We ran HSE06 on r2SCAN geometries on a Ga atom (bonded to 4 O; 3.39 Å from the defect) at an O vacancy with one H 3.8 Å away (charge -1; as H on metal; the missing O was bonded to 3 Ga; the metals nearest to the vacant site are Ga at 1.4 Å, In at 2.1 Å, Zn at 2.4 Å, Ga at 3.3 Å and Ga at 3.4 Å) in amorphous multicomponent oxide with In, Ga and Zn cations in a mole ratio of 1:3:2 (remark: such values missed their lab check; a learned potential made the glass; metals trap two of the electrons, and in HSE06 such forms are almost never as stable as charge +1) and found that its ⁷¹Ga quadrupolar coupling constant C_Q is 18.5 MHz.

When SiH3(NiPr2) on the rutile TiO2 (110) surface, bare (associative (non-dissociative) adsorption at 0.87 nm⁻²) is calculated with ωB97M-V//r2SCAN+rVV10 (remark: not checked against measurements; depends on the slab's thickness; at best metastable, as a reacted form is lower in r2SCAN+rVV10), the adsorption energy (negative if bound) is -1.06 eV.

When aqueous-phase scission of the zirconium–oxygen bond in Zr(OH)F2-OZr(OH)3 (a molecular model for ZrO2) by H2O2 (whose oxygen–oxygen bond stays intact) (alternative path (not the lowest found) with the incoming ligand adding to the metal first, 3 extra explicit waters, 1 M etchant) is calculated with PBE0-D3(BJ)/SMD//B3LYP-D4 (remark: this method missed its lab check; the metal has fewer neighbors than in many solids, so may react far more easily than its film; the metal may hold too few waters; ωB97M-V's barriers on metals are below measured ones; forms with a further bridge, which can be much lower, were left out), the Gibbs free energy barrier at 25 °C (largest rise from the reactants or any preceding minimum) is 59.2 kJ/mol.

When the sulfur–oxygen complex (S_O–O_i) in α-quartz silicon dioxide (most stable configuration of each charge state) is calculated with DFT-HSE06 (remark: not checked against measurements), the algebraically smallest eigenvalue of P_ij, the elastic dipole tensor, in the 0 charge state (positive if the crystal expands) is 1.6 eV, the intermediate eigenvalue of the elastic dipole tensor in charge state 0 (positive for lattice expansion) is 4.1 eV and the largest eigenvalue of the defect force-dipole tensor at charge 0 (positive when the defect expands the lattice) is 19.2 eV.

When Ag on Ti's site in tetragonal SrTiO3 [I4/mcm] (charge -2, spin 1/2, about Ci symmetry, nucleus: Ti with 6 O at 1.84 to 2.01 Å, 3.89 Å from the atom with the most spin, mean of 2 alike) is calculated with r2SCAN on HSE06 geometries (remark: hardly checked against measurements for such a metal; some of the distortion may be the host's own; in a test radical the isotropic part was over 25% off the all-electron value), the isotropic HFCC of titanium-47 is -11.8 MHz and the ⁴⁷Ti anisotropic hyperfine coupling b (A∥ = a + 2b) is -1.79 MHz.

When a C atom (in C11H20O2; bonded to 4 C; C-C 1.53 to 1.57 Å) of reacted 2,2,6,6-tetramethyl-3,5-heptanedione (enol) (inserted into a surface Si-N bond) on amorphous Si3N4 slab terminated by NH2 (4.3 nm⁻²) and NH (4.3 nm⁻²) (0.43 nm⁻² coverage) is calculated with r2SCAN+rVV10 (remark: one small patch, and a learned potential made the glass; the surface is metastable, as it has a lower form; other products may be lower), the height above the topmost non-hydrogen atom of the adsorbate-free surface is 1.4 Å.

We ran r2SCAN+rVV10 on a shorted capacitor of polar (Pca21) Hf0.5Zr0.5O2 (001) on Ti-ended TiN(111) and under Ta-ended TaN(111) (8 cation planes thick, ordered alloy, rock-salt TiN and rock-salt TaN strained to fit the film, abrupt single-domain model, polarization counted from cubic fluorite) (remark: not checked against measurements; an electrode reconstructed) and found that its ΔΦ_Bn (mean of top and bottom interfaces, up minus down polarization) is 0.73 eV, its net energy change on reversing the polarization from down to up is -0.47 J/m2 and its top-electrode voltage that equalises the energies of the two polarisation states (to first order) is 0.42 V.

We ran PBEsol on HSE06 geometries on Ga on Zr's site next to Nb on Zr's site in monoclinic ZrO2 [P21/c] (charge +1, spin 1/2, about C1 symmetry, nucleus: Nb with 7 O at 1.93 to 2.31 Å, part of the defect, 4.1 Å from the atom with the most spin) (remark: a lower, rearranged state exists) and found that its net unpaired spin inside the atomic Voronoi polyhedron is -0.001 electrons.

We ran r2SCAN+rVV10 on titanium-doped Hf0.5Zr0.5O2 in the polar Pca2_1 phase, Ti on 12.5% of cation sites ((111) film, +2% biaxial strain, Hf14Zr14Ti4O64 SQS cell, homogeneous polarization switching via Pbcm with O crossing the cation planes) (remark: not checked against measurements) and found that its energy barrier to polarisation reversal, ΔE_b is 147.1 meV per formula unit, its energy of the polarization-reversed state with respect to the starting state, for a fixed dopant arrangement is 4.6 meV per formula unit, its half the switched polarization along c is 80.7 μC/cm2 and its OOP spontaneous polarization is 46.2 μC/cm2.

When IrCl3 adsorbed on Ir(111) precovered with 7.8 CH3 per nm² (1.03 nm² cell) is calculated with optB88-vdW//rev-vdW-DF2 (remark: the same calculation in rev-vdW-DF2 missed its lab check on clean surfaces; it may split as it lands), the coverage-induced change in adsorption energy from the clean surface (positive if weaker) is 2.63 eV.

We ran rev-vdW-DF2 on SiH3N(CH3)2 on Ni-terminated δ-Ni2Si(100) (b < a < c setting) with 5.7 Cl nm⁻² preadsorbed (supercell area of 1.05 nm²) (remark: this method missed its lab check on clean surfaces; the layer rearranges into a higher form than its reference, and a lower one may exist; it may split as it lands) and found that its adsorption energy E_ads (negative = bound) is -1.71 eV.

When gaseous CF2Br2 (name: dibromodifluoromethane) is calculated with G0W0@ωB97X-D3(BJ)//ωB97X-D3(BJ), the binding energy of occupied level 1 counted down from the HOMO, degenerate levels counted once is 11.1 eV, the binding energy of occupied level 2 counted down from the HOMO, degenerate levels counted once is 11.5 eV, the binding energy of occupied level 3 counted down from the HOMO, degenerate levels counted once is 12.0 eV, the binding energy of occupied level 4 counted down from the HOMO, degenerate levels counted once is 12.3 eV, the binding energy of occupied level 5 counted down from the HOMO, degenerate levels counted once is 13.2 eV and the binding energy of occupied level 6 counted down from the HOMO, degenerate levels counted once is 15.6 eV.

When the short-circuited Mo(110)/Pca2_1-Hf0.5Zr0.5O2(001)/Mo(110) heterostructure (N = 8 cation planes, ordered solid solution, bcc Mo coherently strained to the film, abrupt single-domain slab, P measured from cubic Fm-3m fluorite, one monolayer of Al in place of the top electrode's first plane) is calculated with r2SCAN+rVV10 (remark: not checked against measurements; an electrode reconstructed; such voltages were far off in lab checks, mostly with the wrong sign), the built-in voltage (Φ_Bn,top − Φ_Bn,bottom)/q at D = 0 is -0.60 V.

We ran ωB97M-V/C-PCM//B3LYP-D4 on the aqueous oxidation of the Si-H bond of Si-H on the dimer of a nine-atom cage cut from Si(100) and capped with H (a cluster model of silicon) by H2O2 with HCl (one-step oxidation by 1 molar preassociated etchant with 3 added explicit waters) (remark: this method missed its lab check) and found that its Gibbs free energy of the reactant complex relative to the separated reactants at 25 °C is 31.1 kJ/mol and its Gibbs energy ΔG of the post-reactive complex relative to the reactants at infinite separation (25 °C) is -388.8 kJ/mol.

When the MoSSe/MoSSe bilayer (AbA BcB, bottom layer Se-Mo-S, top layer S-Mo-Se, both read upward) (with +2% biaxial strain applied, stacking notation starts at the bottom, capitals mark anions) is calculated with rev-vdW-DF2 with spin-orbit coupling (remark: not checked against measurements), the valence band maximum at the Γ point with respect to the top-surface vacuum level is -4.791 eV, the fraction of the VBM probability density in layer 1 from the bottom is 46 %, the fraction of the VBM probability density in layer 2 from the bottom is 54 %, the energy of the conduction band bottom at K with the top-side vacuum level set to zero is -4.239 eV, the layer 1 contribution to the CBM (layers counted from the bottom) is 100 % and the layer 2 contribution to the CBM (layers counted from the bottom) is 0.00 %.

We ran DFT-r2SCAN on a vacancy on the aluminum sublattice in θ-aluminium oxide [C2/m] (on Al bonded to 4 O at 1.77 Å on average, magnetization 1 μB per cell at charge -2 and 0 μB per cell at charge -3) (remark: an unsure charge correction; from an extrapolated curve; such barriers missed their lab check, and real ones can be far lower) and found that its classical hole capture barrier at charge -3 from the configuration coordinate diagram is 0.20 eV.

We ran HSE06 on r2SCAN geometries on Be-doped InAlP2 (P-4m2, 1.4×10²¹ cm⁻³, 12.5% of Al sites substituted) (chemically ordered alloy, periodic neutral impurities, r2SCAN lattice of the undoped host, spin-orbit coupling neglected) (remark: not checked against measurements) and found that its E_c(0.21 of Γ→Z) − E_CBM in the undoped host is 0.135 eV, its Δ energy of the conduction valley 0.21 of the way from Γ to Z above the CBM, doped vs. undoped is -0.023 eV, its R electron valley energy relative to the conduction band bottom in the undoped host is 0.323 eV and its doping-induced change in the separation of the R conduction valley from the CB minimum is -0.065 eV.

We ran DFT-r2SCAN on interstitial Al in amorphous La2Hf2O7 (net charge +1, mean of per-cell minimum-energy sites) (remark: a learned potential made the glass; charge or spin leaves the guest in some cells) and found that its atoms-in-molecules (AIM) charge on Al is 2.00 e and its N↑ − N↓ is 0.0 μ_B.

When a substitutional rhodium impurity at the magnesium site in rock-salt magnesia (charge -1, spin 1, about Oh symmetry, nucleus: Rh with 6 O at 2.28 Å, part of the defect and with the most spin) is calculated with DD-PBE0 on HSE06 geometries (remark: transition-metal guests' couplings missed their lab check; the orbital term is left out, and may be large), the isotropic ¹⁰³Rh hyperfine coupling a is 79.3 MHz and the anisotropic ¹⁰³Rh hyperfine constant b (A∥ = a + 2b) is 0.00 MHz.

When a short-circuited Pt(111)/Hf0.5Zr0.5O2(111)/Pt(111) capacitor with the film in the ferroelectric Pca2_1 phase (6 cation planes thick, ordered alloy, fcc Pt strained to fit the film, abrupt single-domain model, polarization counted from cubic fluorite, with 1/2 O removed and 1/2 N added for each outermost cation at its top interface, polarized toward the top interface) is calculated with RPBE on r2SCAN+rVV10 geometries (remark: the same calculation in HSE06 missed its lab check; an electrode reconstructed), the electron Schottky barrier height with polarization pointing away from the interface is 2.14 eV, the electron Schottky barrier height with polarization pointing toward the interface is 1.97 eV, the depth of the valence-band maximum below the electrode Fermi level (P away from the interface) is 2.00 eV and the hole SBH at the interface on the head side of the polarization vector is 2.17 eV.

We ran rev-vdW-DF2 on an ordered monolayer of the amine C10H6F17N (R-NH2 → RNH2*, R = 1H,1H,2H,2H-perfluorodecyl) on bare θ-TaN(0001), Ta termination (remark: not checked against measurements; the uncoated surface has a lower, rebuilt form; a small difference, which magnifies errors) and found that its differential reaction energy per molecule from 2.69 to 3.36 molecules/nm² (negative = favorable) is -2.3 eV and its differential reaction energy per molecule from 3.36 to 3.84 molecules/nm² (negative = favorable) is -1.5 eV.

We ran ωB97X-D3(BJ) on the Nb(CH3)3Cl2···SiH3N(CH3)2 reactant complex on the gas-phase ligand-exchange pathway to Nb(N(CH3)2)(CH3)3Cl + SiH3Cl (2S+1 = 1) and found that its distance between the Nb and Cl atoms whose bond is broken in the reaction is 2.36 Å, its niobium-chlorine bond order from Mayer analysis for the bond that the reaction breaks is 0.95, its distance between the Si and N atoms whose bond is broken in the reaction is 1.80 Å, its silicon-nitrogen bond order from Mayer analysis for the bond that the reaction breaks is 0.83, its niobium–nitrogen distance for the bond that the reaction forms is 2.44 Å and its Nb–N Mayer BO (bond made in the reaction) is 0.29.

When a wurtzite AlN(0001) thin-film capacitor with its top and bottom Cr(001) electrodes shorted together (8-cation-layer monodomain film, abrupt interfaces, body-centered cubic chromium strained to match) is calculated with r2SCAN+rVV10 (remark: not checked against measurements), the out-of-plane zero-field polarization of the structure at the film center, relative to the layered hexagonal phase is 135.2 μC/cm2, the out-of-plane strain at the film centre with respect to bulk constrained to the same in-plane lattice is -0.1 % and the mean cation–anion relative polar displacement along the plane normal in the bulk is 0.59 Å.

When the cleavage of one Al–F bond in adsorbed Al(CH3CH(CH2)CH3)F2 to give adsorbed Al(CH3CH(CH2)CH3)F and F on Al-terminated Ni2Al3(10-11) is calculated with r2SCAN+rVV10//rev-vdW-DF2 (remark: the same calculation in rev-vdW-DF2 missed its lab check), the activation energy from the adsorbed reactant is 0.74 eV and the E_a,app (from the gas-phase reactant) is -1.94 eV.